We ran HSE06-D3(BJ)//r2SCAN+rVV10 on the reaction AlCl3(g) → AlCl2* + Cl* (dissociative adsorption) at the two atoms of one dimer (bare Si and bare Si) on otherwise Cl-covered Si(001)-2×1 (2.36 nm² cell) (remark: r2SCAN+rVV10 missed its lab check on barriers) and found that its intrinsic activation energy (adsorbed state to transition state) is 0.11 eV, its saddle-point energy relative to the reactant asymptote is -2.04 eV and its activation barrier for the reverse reaction is 0.11 eV. When the reaction iPrOH → OiPr* + H* (by O-H scission, opening one of the surface's Si-O bonds; iPrOH = isopropanol) on amorphous SiO2 with 4.1 OH per nm² (1.45 nm² cell) is calculated with r2SCAN+rVV10 (remark: this method missed its lab check on barriers; a higher saddle may lie on the way; a lower path may exist; one patch of a glass that a learned potential made; the slab has a lower form), the barrier height measured from the adsorbed state is 1.42 eV and the ΔE‡ relative to the separated reactants is 0.33 eV.